First-principles data

formula; space group; case; functional; remark; result
TaCl₅ on unpassivated GaAs(110); -; associative (non-dissociative) adsorption at 0.74 nm⁻²; r2SCAN+rVV10; this method missed its lab check; ΔE_ads (negative means binding) -1.54 eV
Si(110) with one H on each top Si atom; -; etch step (*Si)(*SiH)2Si(OH) + OH(g) → Si-O-Si, with the radical bridging the two atoms whose bond has parted (OH• breaking the Si-Si chain bond), 1.25 nm² supercell; RPBE//r2SCAN+rVV10; not checked against measurements; product energy with respect to the separated reactants -1.52 eV
non-crystalline Si₃N₄ with surface concentrations [NH₂] = 4.3 nm⁻² and [NH] = 4.3 nm⁻²; -; "etch step (*N)2Si(OH)2 + H2O(g) → (*N)Si(OH)3 + *NH (H2O breaking the Si-N back bond, with a neighbouring group of the surface as the proton's relay; once the site has reacted with 1 H2O), cleavage of the 1.75 Å bond of the Si initially coordinated by O at 1.63 and 1.66 Å and N at 1.75 and 1.79 Å, cell area 1.16 nm²"; r2SCAN+rVV10; "one patch of a glass that a learned potential made; one site of one small amorphous model; the surface is metastable, as it has a lower form"; "vacuum-referenced highest occupied eigenvalue of the slab prior to the step -4.95 eV; position of the slab's lowest empty level prior to reaction, with the vacuum level set to zero -1.01 eV"
MoOCl₃ + N₂H₄ → Mo(NH₂NH)(OH)Cl₃ (addition, gas phase); -; -; ωB97M-V//ωB97X-D3(BJ); not checked against measurements; "298 K reaction enthalpy -47.3 kJ/mol; reaction Gibbs energy ΔrG at 100 °C and 1 bar 23.5 kJ/mol; reaction Gibbs energy ΔrG at 200 °C and 1 bar 42.1 kJ/mol; reaction Gibbs energy ΔrG at 300 °C and 1 bar 60.2 kJ/mol; reaction Gibbs energy ΔrG at 400 °C and 1 bar 78.1 kJ/mol"
reaction Ni(CH3CH(CH3)NC(CH3)NC(CH3)CH3)(iPr-amd)* → Ni(iPr-amd)* + CH3CH(CH3)NC(CH3)NC(CH3)CH3* on Al-terminated Ni2Al3(10-11); -; iPr-amd: N,N'-diisopropylacetamidinate; harmonic transition-state theory on rev-vdW-DF2; "this method missed its lab check on barriers; the saddle has no imaginary mode on a rigid slab"; "log10(kf/s⁻¹) at 200 °C 7.8; log10(kf/s⁻¹) at 300 °C 8.7; log10(kf/s⁻¹) at 400 °C 9.3; 300 °C reverse rate constant per site at unit coverages, log10(k/s⁻¹) -4.0"
alpha-Al₂O₃; No. 167; tantalum at an interstitial site, spin state with total moment 1 μB for defect charge +2 and 2 μB for defect charge +1; r2SCAN meta-GGA; "one charge is never the lowest (negative U); such values missed their lab check"; "relaxation energy in charge state +2, from the equilibrium geometry of charge state +1 1.09 eV; Huang–Rhys factor for lattice relaxation after the charge-state change +1 → +2, evaluated in charge state +2 12; effective vibrational energy ħΩ of the charge +2 state along the +2/+1 configuration coordinate 82 meV; relaxation energy in charge state +1, from the equilibrium geometry of charge state +2 1.09 eV; Huang–Rhys factor for lattice relaxation after the charge-state change +2 → +1, evaluated in charge state +1 12; effective vibrational energy ħΩ of the charge +1 state along the +2/+1 configuration coordinate 81 meV"
N_O near the a-HfO₂/a-In₃GaZn₂O₈ interface; -; d_int = 2.6 Å (in a-In₃GaZn₂O₈, from interface #1); HSE06 hybrid DFT; "one site in one model; a metastable level; the glass itself may hold the carrier; includes a wider rearrangement of the stack; this method missed its lab check"; "(+2/+1) charge transition level above the a-In₃GaZn₂O₈ VBM 1.54 eV; (+1/0) charge transition level above the a-In₃GaZn₂O₈ VBM 1.83 eV"
wurtzite AlN; No. 186; silver at the aluminum position, spin state with total moment 2 μB for defect charge 0 and 1 μB for defect charge -1; HSE06 hybrid DFT; such values missed their lab check; "emission bandwidth at 0 K for electron capture by a center of charge 0 0.47 eV; full width at half maximum of the emission band at 0 K for hole capture at charge -1 0.45 eV"